First-principles data

[HSE06 ΔSCF on r2SCAN+rVV10 geometries] bare bixbyite In2O3(111), F atom (in ClF; bonded to Cl) of reacted ClF3 (split into ClF2 (on In and O) and F (on In)), coverage 0.56 per nm² (remark: not checked against measurements; other products may be lower; less sure, as electrons probably drifted into a level that the hole pulls down): ΔBE F 1s vs. gaseous ClF3 reference averaged over 3 F atoms bonded to Cl = -2.45 eV
[rev-vdW-DF2//r2SCAN+rVV10] bare (001) surface of monoclinic ZrO2, etch step CF3I(g) → CF3 (on 1 O and 1 Zr) + I (on 2 Zr), with the surface's O-Zr formed (CF3I breaking its C-I bond), 1.07 nm² surface cell (remark: not checked against measurements; the surface is metastable, as it has a lower form): adsorption energy of the unreacted molecule (negative = exothermic) = -0.56 eV, reaction energy referenced to the separated reactants = -2.24 eV
[RPBE on rescaled r2SCAN geometries] HfSi2 [Cmcm, orthorhombic], mode I cleavage on (100), C49-type (c < a < b setting), cleavage splitting one atomic layer between both surfaces, terminations of 1 Hf + 1 Si and 1 Hf + 3 Si per surface cell (remark: not checked against measurements; may be of another magnetic state; this cut was chosen for its relaxed work, and a flat one may break fewer bonds): unrelaxed cleavage energy (total for both faces) = 3.78 J/m², critical stress σ_c for rigid cleavage, estimated at the r²SCAN peak-stress opening = 23.8 GPa
[RPBE-D3(0) on r2SCAN+rVV10 geometries] single Ar atom on free-standing 1H-WSe2 (monolayer), two Se vacancies, one per face, at the shortest possible distance (remark: r2SCAN+rVV10 missed its lab check on the few such cases measured): physisorption energy (negative if bound) = -0.165 eV
[HSE06 ΔSCF on r2SCAN+rVV10 geometries] fluorinated wurtzite ZnO(10-10) with 11.9 F per nm², C atom (bonded to 3 H and N; one of 4 alike) of intact adsorbed SiMe2(NMe2)2, adsorbate coverage of 0.75 per nm² (remark: its lab check passed, but had no case like this; the surface is metastable, as it has a lower form; a bond of the surface opens): C 1s BE (vs. E_vac of the adsorbate-free surface, one-point calibration to experiment) = 291.98 eV
[r2SCAN] RuO2 [P42/mnm, tetragonal], rutile structure, uniaxial tensile stress along [110] (remark: run without spin, though a magnetic state lies lower at the highest stress): volume change at 1% tensile strain = 0.7 %, volume change at 2.5% tensile strain = 1.7 %
[r2SCAN-D4/SMD//B3LYP-D4] aqueous-phase HF2⁻ attack cleaving the Zr–N linkage of the Zr(OH)3-NHZr(OH)3 cluster representing an oxidized zirconium nitride surface, microsolvated by 3 extra waters, 1 mol/L etchant, metal binds the entering ligand first (remark: this method missed its lab check; includes the metal's uptake of water; the metal may hold too few waters; forms with a further bridge, which can be much lower, were left out): reactant-complex free energy at 25 °C, referenced to the free reactants = -132.5 kJ mol⁻¹, G(TS1) − G(separated reactants) for Zr–F formation at 25 °C = -114.3 kJ mol⁻¹, G_rel of the 1st intermediate (intact bond, new metal-bound group other than H2O, T = 25 °C, referenced to separated reactants) = -171.6 kJ mol⁻¹, Gibbs free energy change ΔG on going from the separated reactants to the second TS (Zr–F bond formation) at 25 °C = -152.5 kJ mol⁻¹, ΔG(IM2) relative to isolated reactants (bond unbroken, new metal-bound group other than H₂O, T = 25 °C) = -209.5 kJ mol⁻¹, relative Gibbs energy of TS3 (Zr-N scission, 25 °C, separated reactants = 0) = -148.0 kJ mol⁻¹
[PBEsol] Σ3 (112)[1-10] symmetric tilt GB of CsCl-prototype IrAl, uniaxial tension normal to the boundary at 0 K, in-plane lattice fixed, 40-site bicrystal, narrowest width 4.2 Å, boundary spacing 12 Å (remark: not checked against measurements): relative ideal tensile strength change compared with the pristine crystal tensioned along the same axis in its primitive cell = -13.0 %
[DD-PBE0 on HSE06 geometries] wurtzite GaN, Ca–B complex (Ca_Ga–B_Ga), spin-1/2 center with charge 0, near-Cs symmetry: summed spin population Σρ(B) = 0.00 electrons, summed spin population Σρ(Ca) = 0.00 electrons, summed spin population Σρ(Ga) = -0.01 electrons, summed spin population Σρ(N) = 1.01 electrons
[r2SCAN on r2SCAN+rVV10 geometries] bare (10-10) face of AlN, intact adsorbed BF3, adsorbate coverage of 1.08 per nm² (remark: at best metastable, as a reacted form is lower; a bond of the surface opens): ΔVL on adsorption with respect to the adsorbate-free substrate = 0.74 eV
[r2SCAN] cubic Sc2O3 [Ia-3, cubic], In interstitial, in the energetically most favorable arrangement on its migration route (remark: a rival form or path lies close; not checked against measurements): minimum eigenvalue of the elastic dipole tensor P(q = +3), electron chemical potential at the VBM (positive for a defect that expands the host) = 16.2 eV, middle eigenvalue of the elastic dipole tensor, charge state +3, E_F at the valence band maximum (positive for lattice expansion) = 16.2 eV, maximum eigenvalue of the elastic dipole tensor P_ij for q = +3 and E_F = E_VBM (positive = expansive) = 19.2 eV
[HSE06] β-Si3N4 [P63/m], Al on Si's site next to Mg on Si's site, charge 0, spin 1/2, about C1 symmetry, nucleus: N with 3 Si at 1.72 to 1.74 Å, 2.75 Å from the atom with the most spin, mean of 2 alike: ¹⁴N principal hyperfine coupling constant (smallest in magnitude) = 0.66 MHz, ¹⁴N principal hyperfine coupling constant (middle by magnitude) = 0.77 MHz, largest-magnitude principal value of the ¹⁴N hyperfine tensor = 5.62 MHz, core-polarization correction to the ¹⁴N Fermi-contact hyperfine coupling = -1.51 MHz
[PBEsol on HSE06 geometries] ordered Hf0.5Zr0.5O2 [Pc, monoclinic], Y–Sc complex (Y_Hf–Sc_Hf), polar orthorhombic phase, Hf and Zr in alternate (001) planes, charge -1, spin 1/2, about C1 symmetry, nucleus: O with 1 Hf at 2.08 Å, 1 Sc at 2.19 Å, 1 Zr at 2.22 Å and 1 O at 2.33 Å, 2.33 Å from the atom with the most spin (remark: this charge is never the stable one): ¹⁷O A_iso = -34.5 MHz, ¹⁷O dipolar hyperfine coupling T (A∥ = a_iso + 2T) = -57.6 MHz, ¹⁷O C_Q = -5.25 MHz, N↑ − N↓ in the atom's Voronoi cell = 0.376 electrons
[r2SCAN+rVV10] GeS2 (amorphous), reaction Ge-S + H2S → Ge-SH + H-S of one molecule with one Ge-S bond, at the bond giving the lowest saddle point located (remark: barely checked against measurements; a learned potential made the glass; probably about 0.2 eV too low, to judge by coupled cluster on molecules; the attacked bond doesn't fully break): reaction barrier measured from the molecule's most stable state beside the bond = 0.82 eV
[PBEsol] OH-terminated α-cristobalite SiO2(101) with 4.9 single Si-OH groups per nm², band of the antisymmetric Si-H stretch of SiH2 bonded to Cl and O (one mode per cell) at the reacting site after the step O-SiMe3* + SiH2Cl2 → O-SiH2Cl* + SiMe3Cl (earlier: SiMe3(NMe2) binds at O-H and loses NMe2 as HNMe2), cell area 1.6 nm² (remark: not checked against measurements; the product may have lower forms): infrared intensity I_⊥ (per cell, field perpendicular to the surface plane) = 5.7 km/mol
[LDA] In+Lu co-substituted rocksalt AlN (cation-site fractions: 4.17% In, 4.17% Lu), stress-free, Al44In2Lu2N48 SQS supercell, one configuration (remark: the same calculation in r2SCAN+rVV10 missed its lab check): energy difference from the wurtzite phase, E − E_wurtzite = 250.4 meV per formula unit
[DD-r2SCAN] cubic Y2O3 [Ia-3, cubic], Sb-for-Y substitution, 6-coordinate Y site, mean Y–O bond length 2.28 Å, spin-only moments 0 μB (charge +2) and 1 μB (charge +1) (remark: one charge is never the lowest (negative U); such values missed their lab check): FWHM at 0 K of the luminescence from electron capture by a centre of charge +2 = 0.46 eV
[PBEsol on HSE06 geometries] cubic diamond (C), Mg–As complex (Mg_C–As_C), 0 charge state, S = 1/2, near-C3v symmetry: summed spin population Σρ(As) = 0.23 electrons, summed spin population Σρ(C) = 0.72 electrons, summed spin population Σρ(Mg) = 0.05 electrons
[r2SCAN ΔSCF on r2SCAN+rVV10 geometries] pristine monoclinic HfO2(001), Hf atom (bonded to 4 Cl, and to 2 O of the surface) of intact adsorbed HfCl4, adsorbate coverage of 0.95 per nm² (remark: its lab check passed, but had no case like this; the surface is metastable, as it has a lower form; partly dissociated, with a bond stretched by over 18%; its calibration, in a metal, may not carry over; a bond of the surface opens; less sure for a transition metal in a compound): Hf 4f7/2 BE (vs. E_vac of the adsorbate-free surface, one-point calibration to experiment) = 22.41 eV
[RPBE//rev-vdW-DF2] N2H4* → 2 NH2* on CH3-precovered Ru(0001) (5.9 CH3/nm²), surface cell area 1.02 nm² (remark: any barrier to entering the layer is left out): E_TS − E(gas-phase reactant) = 0.03 eV
[HSE06] ZrO2 (polar orthorhombic Pca2₁) doped with Eu on 12.5% of the cation sublattice and charge-balanced by vacancies on 3.12% of O sites, stress-free, Zr28Eu4O62 SQS supercell, one configuration (remark: not checked against measurements; a more distorted form of the stress-free polar phase is lower): ⟨ε_∞⟩ = 4.53
[r2SCAN+rVV10] ordered GeSe0.25S0.75 [P-1, triclinic], Re-for-Ge substitution, ordered alloy, Wyckoff position 2i with 2 S and 1 Se neighbors at an average distance of 2.48 Å: QTAIM charge of the Re atom with the defect in the +1 charge state = 0.89 e, QTAIM charge of the Re atom with the defect in the 0 charge state = 0.73 e, QTAIM charge of the Re atom with the defect in the -1 charge state = 0.57 e
[RPBE//rev-vdW-DF2] elementary step CH3CH2CHCH2* + * → CH3CHCHCH2* + H* on Rh(100): activation barrier relative to the adsorbed reactant = 0.21 eV, E_TS − E(gas-phase reactant) = -0.10 eV
[ωB97M-V//r2SCAN+rVV10] HfF4(-111) surface, reaction Hf* + 4 F* + 2 C2H6(g) → Hf vacancy + HfF2(C2H5)2(g) + 2 HF(g) at a top Hf atom (originally bonded to 6 F), 1.78 nm² surface cell (remark: r2SCAN+rVV10 missed its lab check on which materials etch): ΔE_overall per atom removed = 7.69 eV
[r2SCAN] unsaturated bond on a Ga atom bonded to three As atoms, close to the interface of HfO2 on GaAs(110), 1.0 Å into the GaAs from interface 2, the lower (110) face of GaAs against HfO2, total charge 0, reaction: Ga• + HCl → Ga-Cl + H (remark: one path at one site in one model; the released atom ends up bonded, not free; not checked against measurements): E_IS relative to neutral DB + HCl(g) = 1.03 eV, saddle-point energy relative to the neutral dangling bond and HCl at infinite separation = 1.21 eV, energy of the final state with respect to the neutral dangling bond plus free HCl = -0.04 eV
[HSE06] Ge_3≡Ge• + F near the GeO2/Ge(001) interface, depth in Ge = 1.4 Å, relative to interface 2 (remark: one site in one model; the site was built around H, so may be tight; a lower structure may be missing; not checked against measurements): detachment energy of fluorine as a free atom, with the charge state staying at 0 = 4.11 eV, binding energy relative to an isolated F atom with the Fermi level at the Ge valence band maximum (positive = bound) = 4.11 eV, BE relative to gas-phase atomic F (E_F = (E_C + E_V)/2 of Ge, positive = favorable binding) = 3.90 eV, binding energy referenced to a single F atom in vacuum (n-type limit with E_F at the Ge CBM, positive for exothermic binding) = 3.57 eV
[DD-RSH-CAM] Ga3AlP4 [P-43m], interstitial As, an ordered alloy (remark: a lower state may be missing; a further charge may be stable; this method missed its lab check): q_min (lowest stable charge state) = -1 e
[LAK on r2SCAN geometries] amorphous In-Ga mixed oxide with a molar In-to-Ga ratio of 1:1, O atom (bonded to 1 In and 2 Ga; 3.07 Å from the defect) at an O vacancy (charge +2; the missing O was bonded to 3 In and 1 Ga; nearest metals In at 2.0 Å, In at 2.1 Å, Ga at 2.3 Å, In at 2.5 Å and Ga at 3.3 Å) (remark: such values missed their lab check; a learned potential made the glass; the sign means little, as η is near 1): ¹⁷O QCC (C_Q) = 3.49 MHz
[HSE06 on r2SCAN+rVV10 geometries] HfO2 (polar orthorhombic Pca2₁) doped with Er on 6.25% of the cation sublattice and charge-balanced by vacancies on 1.56% of O sites, in-plane lattice fixed to the polar phase's (111) plane at 0% biaxial strain, most stable orientation of this phase, one Hf30Er2O63 special quasirandom structure (remark: not checked against measurements; 4f levels left out): calculated band gap (counting any defect levels) = 4.9 eV
[r2SCAN] RhSi [Pnma, orthorhombic], Ir diffusion via vacancies, from Ir_Si plus V_Si, ground-state pair has Ir moved to the Rh sublattice, lattice parameters b < a < c (remark: this method missed its lab check; may not be converged with the cell's size): E_a for diffusion at constant c_v = 0.18 eV
[r2SCAN] amorphous In-Ga mixed oxide with a molar In-to-Ga ratio of 2:1, In atom (bonded to 6 O; 3.75 Å from the defect) at an O vacancy (charge +2; the missing O was bonded to 2 In and 1 Ga; nearest metals Ga at 2.0 Å, In at 2.3 Å, In at 2.6 Å, Ga at 2.9 Å and Ga at 3.7 Å) (remark: not checked against measurements; a learned potential made the glass; without the cell's charged background, about 0.2 eV higher per unit of positive charge; with the core hole its sign may differ): initial-state In 1s core-level binding energy shift relative to the In average in the defect-free film = 0.24 eV, initial-state ΔBE(In 1s) vs. the same atom without the defect = 0.04 eV
[r2SCAN] Ta_Nb in a-Ni60Nb40, site-averaged (remark: not checked against measurements; a learned potential made the glass; only 2 sites gave a value; sites were chosen for an easy hop of the host's atom): binding energy to a neighboring Nb vacancy (positive = attractive) = -0.01 eV, vacancy-mediated migration barrier into an adjacent Nb vacancy = 0.92 eV